DFT results

monoclinic MgCr2S4 (C2/m), temperature: 300, grain: 50 | Boltzmann equation in the hybrid HSE06 | HSE06 mean relative line width of the phonon modes at 300 K from the Peierls-Boltzmann equation 0.93 % | HSE06 BTE fraction of phonon thermal conductivity arising from intermode tunneling at 300 K 1.74 %
rhombohedral La2PbO (R-3m), temperature: 300 | Boltzmann equation in the hybrid HSE06 | HSE06 mean relative line width of the phonon modes at 300 K from the Peierls-Boltzmann equation 4.00 % | HSE06 BTE fraction of phonon thermal conductivity arising from intermode tunneling at 300 K 3.00 %
Ti2VO4 (Fdd2), temperature: 300 | Boltzmann equation in the hybrid HSE06 | HSE06 mean relative line width of the phonon modes at 300 K from the Peierls-Boltzmann equation 1.45 % | HSE06 BTE fraction of phonon thermal conductivity arising from intermode tunneling at 300 K 4.96 %
Sr2MnSbO6 (I4/m), temperature: 300 | Boltzmann equation in the hybrid HSE06 | HSE06 mean relative line width of the phonon modes at 300 K from the Peierls-Boltzmann equation 3.33 % | HSE06 BTE fraction of phonon thermal conductivity arising from intermode tunneling at 300 K 11.06 %
rhombohedral Bi6MoO12 (R-3), temperature: 300 | Boltzmann equation in the hybrid HSE06 | HSE06 mean relative line width of the phonon modes at 300 K from the Peierls-Boltzmann equation 12.10 %
orthorhombic MgFeCrO4 (Imma), temperature: 300 | Boltzmann equation in the hybrid HSE06 | HSE06 mean relative line width of the phonon modes at 300 K from the Peierls-Boltzmann equation 1.01 % | HSE06 BTE fraction of phonon thermal conductivity arising from intermode tunneling at 300 K 1.44 %
tetragonal MnGa2S4 (I-4), temperature: 300 | Boltzmann equation in the hybrid HSE06 | HSE06 mean relative line width of the phonon modes at 300 K from the Peierls-Boltzmann equation 1.00 % | HSE06 BTE fraction of phonon thermal conductivity arising from intermode tunneling at 300 K 1.00 %
triclinic Bi2FeGaO6 (P1), temperature: 300 | Boltzmann equation in the hybrid HSE06 | HSE06 mean relative line width of the phonon modes at 300 K from the Peierls-Boltzmann equation 5.24 % | HSE06 BTE fraction of phonon thermal conductivity arising from intermode tunneling at 300 K 19.78 %
MnWO4 (P2/c), temperature: 300 | Boltzmann equation in the hybrid HSE06 | HSE06 mean relative line width of the phonon modes at 300 K from the Peierls-Boltzmann equation 2.21 % | HSE06 BTE fraction of phonon thermal conductivity arising from intermode tunneling at 300 K 7.03 %
monoclinic Cu3MgFe2O8 (C2/m), temperature: 300 | Boltzmann equation in the hybrid HSE06 | HSE06 mean relative line width of the phonon modes at 300 K from the Peierls-Boltzmann equation 0.88 % | HSE06 BTE fraction of phonon thermal conductivity arising from intermode tunneling at 300 K 1.47 %
rhodochrosite (MnCO3) (R-3c), temperature: 300 | Boltzmann equation in the hybrid HSE06 | HSE06 mean relative line width of the phonon modes at 300 K from the Peierls-Boltzmann equation 1.95 % | HSE06 BTE fraction of phonon thermal conductivity arising from intermode tunneling at 300 K 6.11 %
BeHgSn2As4 (I-42m), temperature: 300 | Boltzmann equation in the hybrid HSE06 | HSE06 mean relative line width of the phonon modes at 300 K from the Peierls-Boltzmann equation 1.02 % | HSE06 BTE fraction of phonon thermal conductivity arising from intermode tunneling at 300 K 0.89 %
tetragonal Y2SiSe (I41/amd), temperature: 300 | Boltzmann equation in the hybrid HSE06 | HSE06 mean relative line width of the phonon modes at 300 K from the Peierls-Boltzmann equation 0.47 % | HSE06 BTE fraction of phonon thermal conductivity arising from intermode tunneling at 300 K 1.37 %
clausthalite (PbSe) | Boltzmann equation in the hybrid HSE06 | HSE06 mean relative line width of the phonon modes at 300 K from the Peierls-Boltzmann equation 14.73 %
Y2SiTe (R-3m), temperature: 300 | Boltzmann equation in the hybrid HSE06 | HSE06 mean relative line width of the phonon modes at 300 K from the Peierls-Boltzmann equation 0.52 % | HSE06 BTE fraction of phonon thermal conductivity arising from intermode tunneling at 300 K 0.48 %
monoclinic Na2CrF4 (P21/c) | Boltzmann equation in the hybrid HSE06 | HSE06 mean relative line width of the phonon modes at 300 K from the Peierls-Boltzmann equation 8.93 %